Calculations on interstitial H in amorphous In-Ga-Mg-O with an In:Ga:Mg atomic ratio of 1:1:1 (154-atom cell, configuration 2, Fermi energy at the conduction band edge, ½H2 reference) with HISS (remark: a learned potential made the glass; not checked against measurements; includes a lasting rearrangement of the glass) yield an E_form at the most stable site (OH beside 2 trapped e⁻, q = -1) of -0.40 eV.
With HISS, we obtain for interstitial hydrogen in amorphous indium zinc oxide (In:Zn = 1:2) (156-atom cell, configuration 6, Fermi energy at the conduction band edge, ½H2 reference) (remark: a learned potential made the glass; not checked against measurements; includes a lasting rearrangement of the glass) an E_form at the most stable site (OH beside 2 trapped e⁻, q = -1) of 0.37 eV.
With HSE06 (relaxed in HSE06), we obtain for interstitial H in amorphous In-Ga-Zn-O with an In:Ga:Zn atomic ratio of 3:1:1 (168-atom cell, configuration 2, Fermi energy at the conduction band edge, ½H2 reference) (remark: a learned potential made the glass; not checked against measurements) a formation energy E_f at the most favorable site for charge -1, with the -1 state restricted to the hydride of 0.80 eV.
Calculations on interstitial hydrogen in amorphous gallium zinc oxide (Ga:Zn = 5:1) (174-atom cell, configuration 7, Fermi energy at the conduction band edge, ½H2 reference) with DD-PBE0 (remark: a learned potential made the glass; not checked against measurements) yield an E_form (q = +1, most stable site) of 0.38 eV.
With HSE06, we obtain for interstitial H in amorphous In-Ga-Zn-O with an In:Ga:Zn atomic ratio of 2:1:1 (171-atom cell, configuration 3, Fermi energy at the conduction band edge, ½H2 reference) (remark: a learned potential made the glass; not checked against measurements) an E_form at the most stable site (OH beside 2 trapped e⁻, q = -1) of 0.35 eV.
Calculations on interstitial H in amorphous In-W-Zn-O with an In:W:Zn atomic ratio of 3:1:2 (155-atom cell, configuration 6, Fermi energy at the conduction band edge, ½H2 reference) with HISS (remark: a learned potential made the glass; not checked against measurements) yield an E_form (q = +1, most stable site) of -0.43 eV and a formation energy E_f at the most favorable site for charge -1, with the -1 state restricted to the hydride of -0.67 eV.
With r2SCAN, we obtain for interstitial H in amorphous In-Ga-Sn-O with an In:Ga:Sn atomic ratio of 4:1:1 (155-atom cell, configuration 5, Fermi energy at the conduction band edge, ½H2 reference) (remark: a learned potential made the glass; not checked against measurements; the trap may ionise in a larger cell; includes a lasting rearrangement of the glass) an E_form at the most stable site (OH beside 2 trapped e⁻, q = -1) of 0.78 eV.
Calculations on interstitial hydrogen in amorphous indium titanium oxide (In:Ti = 5:1) (155-atom cell, configuration 3, Fermi energy at the conduction band edge, ½H2 reference) with DD-PBE0 (remark: a learned potential made the glass; not checked against measurements) yield an E_form (q = +1, most stable site) of -0.76 eV, a formation energy E_f at the most favorable site for charge -1, with the -1 state restricted to the hydride of 0.49 eV and an E_form at the most stable site (OH beside 2 trapped e⁻, q = -1) of -0.35 eV.
Calculations on interstitial hydrogen in amorphous indium silicon oxide (In:Si = 5:1) (155-atom cell, configuration 2, Fermi energy at the conduction band edge, ½H2 reference) with DD-PBE0 (remark: a learned potential made the glass; not checked against measurements) yield an E_form (q = +1, most stable site) of -1.13 eV and a formation energy E_f at the most favorable site for charge -1, with the -1 state restricted to the hydride of 0.08 eV.
With HSE06 (relaxed in HSE06), we obtain for interstitial H in amorphous In2O3 (in cells of 150 atoms) (150-atom cell, configuration 5, Fermi energy at the conduction band edge, ½H2 reference) (remark: a learned potential made the glass; not checked against measurements) an E_form (q = +1, most stable site) of -1.51 eV, a formation energy E_f at the most favorable site for charge -1, with the -1 state restricted to the hydride of 1.54 eV and an E_form at the most stable site (OH beside 2 trapped e⁻, q = -1) of 1.16 eV.
With HSE06, we obtain for interstitial hydrogen in amorphous InGaZnO4 (168-atom cell, configuration 5, Fermi energy at the conduction band edge, ½H2 reference) (remark: a learned potential made the glass; not checked against measurements) a formation energy E_f at the most favorable site for charge -1, with the -1 state restricted to the hydride of 0.47 eV.
Calculations on oxygen vacancy (V_O) in amorphous indium gallium zinc oxide with In:Ga:Zn = 2:3:1 (174-atom cell, configuration 2, Fermi energy at the conduction band edge, ½O2 reference) with HSE06 (relaxed in HSE06) (remark: a learned potential made the glass; not checked against measurements; corrected for the glass's own relaxation) yield an E_form (q = +2, most stable site) of 1.82 eV.
Calculations on interstitial H in amorphous In-Mg oxide (In:Mg = 5:1) (145-atom sample no. 6, Fermi level at the conduction band minimum, against ½H2) with HISS (remark: a learned potential made the glass; not checked against measurements) yield an E_form (q = +1, most stable site) of -1.32 eV and a formation energy E_f at the most favorable site for charge -1, with the -1 state restricted to the hydride of 0.86 eV.
With HSE06, we obtain for interstitial hydrogen in amorphous indium germanium oxide (In:Ge = 5:1) (155-atom cell, configuration 1, Fermi energy at the conduction band edge, ½H2 reference) (remark: a learned potential made the glass; not checked against measurements; the trap may ionise in a larger cell) an E_form at the most stable site (OH beside 2 trapped e⁻, q = -1) of 0.39 eV.
Calculations on interstitial hydrogen in amorphous tin zinc oxide (Sn:Zn = 1:2) (154-atom cell, configuration 5, Fermi energy at the conduction band edge, ½H2 reference) with r2SCAN (remark: a learned potential made the glass; not checked against measurements; includes a lasting rearrangement of the glass) yield an E_form at the most stable site (OH beside 2 trapped e⁻, q = -1) of -0.64 eV.